Computed values

Compound, System, Method, Remark, Result
dissociation of adsorbed SiHI3 to adsorbed SiHI2 and I on Sc/Si-terminated ScSi(010) (unit cell with c < a < b), -, harmonic transition-state theory on rev-vdW-DF2, "this method missed its lab check on barriers; it probably has a faster way to split; no saddle, as the path falls straight to the products; a reactant or product has no intact minimum", base-10 logarithm of the per-site reverse rate constant in s⁻¹ at 300 °C and unit coverages 8.9
bare AlN(10-10), "band of the Al-O stretch of O bonded to Al and Mo (mixed with the Mo-O stretch of O bonded to Al and Mo; one mode per cell) at the reacting site after the step MoO2Cl2 → MoO2Cl* + Cl*, 0.9 nm² cell", rev-vdW-DF2, the product may have lower forms, harmonic wavenumber 647 cm^-1
a shorted capacitor of tetragonal (P4mm) BaTiO3 (001) between Al(001) electrodes, "16 cation planes thick, ending in TiO2 below and BaO above, fcc Al strained to fit the film, started as one domain, polarized away from the top interface, planes counted from the interface that the polarization points away from", r²SCAN+rVV10, not checked against measurements; an electrode reconstructed, DOS(EF) of cation plane 13 0.010 per eV per cation; DOS(EF) of cation plane 14 0.80 per eV per cation; DOS(EF) of cation plane 15 0.015 per eV per cation; DOS(EF) of cation plane 16 1.1 per eV per cation
"SiO2(0001) (α-quartz, 9.7 geminal silanols/nm²)", "C atom (bonded to 2 H, and to O and Si of the surface) of intact adsorbed CH2, surface concentration Γ = 0.70 nm⁻²", r²SCAN+rVV10, "at best metastable, as a reacted form is lower", C–H bond length 1.09 Å; length of the C-O bond to the substrate 1.58 Å; length of the C-Si bond to the substrate 2.06 Å; z − z(top heavy atom of the adsorbate-free surface) -0.2 Å
gallium at the Σ7 (21-30)[0001] symmetric tilt grain boundary in hcp ruthenium, solute concentration at the boundary of 1 atom/0.61 nm², r2SCAN, only its sign was checked against measurements; the host has moments that may be an artifact, "Rice-Wang ΔW_sep per solute, most favorable free-surface site on either side of the fracture (< 0 embrittling) -1.08 eV; change in work of separation per unit area (solute at its most stable site on either fracture surface) -0.28 J/m²"
GaSb, "Mn substitutional on Ga, defect conc. 1E20/cm3, q = -1, 5 unpaired e⁻, excl. free-carrier scattering", PBEsol (partly with r²SCAN force constants) + T-matrix and Boltzmann transport, the same calculation in r2SCAN missed its lab check on dopants that give free carriers; the defect's scattering is probably a little low; leaves out scattering by the defect's spin or reorientation; the host's gap nearly or wholly closes in this functional, relative reduction in κph (300 K) 43 %; additional thermal resistivity at room temperature 25 m K/kW
bare (110)-oriented NiAl surface, "ordered monolayer of the thiol C6H6S (R-SH → RS* + ½ H2, R = phenyl), coverage 3.46 molecules nm⁻², 2 per surface cell", r²SCAN+rVV10 on rev-vdW-DF2 geometries, not checked against measurements, energy of reaction per attached molecule starting from the unfunctionalised substrate and the gas (negative if downhill) -1.54 eV; surface work function prior to functionalisation 4.88 eV
a-InGaO (In:Ga = 1:2), "Ga atom (bonded to 4 O at 1.84 to 1.93 Å), undefected host, quenched structure no. 8", r²SCAN with semicore states, such values missed their lab check; a learned potential made the glass, ⁷¹Ga quadrupole coupling C_Q (eQV_zz/h) 23.2 MHz
Mg at the Σ9 (114)[1-10] symmetric tilt grain boundary in bcc W, "on W sites, solute coverage 4.69 atoms/nm²", PBEsol + Landauer transport, the same calculation in r2SCAN missed its lab check on pure metals' clean boundaries; may not be converged, "ΔγGB (specific resistance change from the clean GB) 0.27 fΩ m²; Sharvin-corrected specific resistance 1.50 fΩ m²; ⟨R⟩, average electron reflection probability 58.7 %; area-normalised Landauer conductance, G/A 0.3920 ×10¹⁵ S/m²"
rutile TiO2, "Ru substitutional on Ti, M_tot = 1 μ_B at q = +3, M_tot = 2 μ_B at q = +2", DD-r²SCAN, depends on the cell's size; from an extrapolated curve; such values missed their lab check, "lattice relaxation energy in charge state +3, starting from the relaxed structure of charge state +2 0.67 eV; Huang-Rhys parameter for charge state +3, from the relaxed geometry of charge state +2 15"
Si, "interstitial Co next to Sn on a lattice site, charge +1, spin 1, about C2v symmetry, nucleus: Si with 4 Si at 2.35 to 2.36 Å, 4.53 Å from the atom with the most spin, mean of 4 alike", PBEsol on HSE06 geometries, the isotropic part lacks core polarization, ²⁹Si isotropic hyperfine coupling constant -4.00 MHz; ²⁹Si anisotropic hyperfine parameter b (with A∥ = a + 2b) -1.16 MHz
bare Re(0001) substrate, "ordered monolayer of the amine C18H39N (R-NH2 → RNH2*, R = octadecyl), coverage 3.81 molecules nm⁻², 1 per surface cell", rev-vdW-DF2, -, N_gauche in the tails 0 per cell; ⟨N_bonds⟩ (molecule–surface) 1 per molecule; N(molecule)–Re(surface) bond length 2.30 Å
GaAs, "Ir substitutional on Ga, charge +2, atom: Ga with 4 As at 2.44 to 2.52 Å, 4.0 Å from the defect", HSE06 ΔSCF on r²SCAN geometries, "such values missed their lab check, which had only other elements; one k-point can split like atoms by about 0.3 eV", Ga 2p XPS chemical shift relative to the defect-free host 0.40 eV
cation-codoped polar orthorhombic HfO2 containing Al (6.25% of cation sites) and W (3.12% of cation sites), "no applied stress, Hf29Al2WO64 quasirandom supercell (one configuration), homogeneous reversal via polar-spacer layer interchange", r²SCAN+rVV10, not checked against measurements, "ferroelectric switching barrier 44.4 meV per formula unit; relative energy of the reversed state (initial state = 0, dopants not redistributed) 10.4 meV per formula unit; c-axis spontaneous polarization, half the polarization change on switching 45.8 μC/cm2"
gas-phase ion-pair formation e⁻ + AsMe2(NEt2) → AsMe2⁻ + NEt2⁺ (rearranged) + e⁻, -, CCSD(T)//ωB97X-D3(BJ), not checked against measurements, thermochemical threshold Eth(0 K) 6.87 eV
a-GaZnO (Ga:Zn = 1:1), "Ga atom (bonded to 4 O; 3.84 Å from the defect) at an O vacancy holding two H (charge 0; as two H on metals; the missing O was bonded to 2 Ga and 1 Zn; nearest metals Ga at 1.8 Å, Ga at 2.1 Å, Zn at 2.1 Å, Ga at 3.5 Å and Zn at 3.7 Å)", LAK on r²SCAN geometries, such values missed their lab check; a learned potential made the glass, ⁷¹Ga quadrupole coupling C_Q (eQV_zz/h) -24.1 MHz